formula, symmetry, functional, remark, net magnetic moment [μB per atom]
CdI2-type SiS2, -, r²SCAN+rVV10, -, 0.00
Sc3HfN4, C2/m, r2SCAN, -, 0.00
HgGa2GeAs4, I-4, HSE06, -, 0.00
CaPd4Te2, P42/mnm, PBEsol, -, 0.00
Sr2La2TaNbV2O12, Pc, r²SCAN+U, -, 0.00
Rb2TlCdGaSe4, P212121, r2SCAN, -, 0.00
Li2Tl12TiNb6O24, C2/m, HSE06, -, 0.00
GaRhMo3O8, Cc, r²SCAN+U, -, 0.00
rock salt ZrC, Fm-3m, PBEsol, -, 0.00
ZnRh2Te4, Fd-3m, r²SCAN+rVV10, -, 0.00
Lu4Pt3P4, P-43m, r²SCAN+rVV10, -, 0.00
sillenite Bi12TiO20, -, HSE06, -, 0.00
Ag3InO6, R-3m, r2SCAN, -, 0.00
TaWC2, Imm2, r2SCAN, -, 0.07
GdBiCr2O6, Pmn21, r2SCAN, the magnetic order is undecided, 0.00
C14 MgCo2, P63/mmc, r2SCAN, -, 1.08
Al4Si3O12, I4122, r2SCAN, -, 0.00
Be2PH, Cmcm, HSEsol, -, 0.00
Tl3GeTe3, R-3, r²SCAN+rVV10, -, 0.00
Tb2MgNi6Al9, P6/mmm, r2SCAN, 4f moments left out, 0.00
Sr2B3C12PN3, P321, r2SCAN, -, 0.00
Sr4Dy2NiAl2O11, C2/m, r2SCAN, 4f moments left out, 0.00
MgGa2S4, Fd-3m, r²SCAN+rVV10, -, 0.00
La4O, Pm-3m, r²SCAN+rVV10, -, 0.08
CaMg8Ag4, I4/mmm, r2SCAN, -, 0.00
WMoF6, R-3, r²SCAN+U+rVV10, -, 0.00
Li3Mn3Sn2, Cmmm, r2SCAN, -, 0.00
LaThAs2, P4/mmm, r²SCAN+rVV10, -, 0.00
Mo8BS16Cl3, R32, r²SCAN+rVV10, -, 0.00
ZrIBr, Cm, r2SCAN, -, 0.00
W29Si40Bi8As2, P4/mmm, r2SCAN, -, 0.00
Mg2InGa4, I4/mmm, r2SCAN, -, 0.00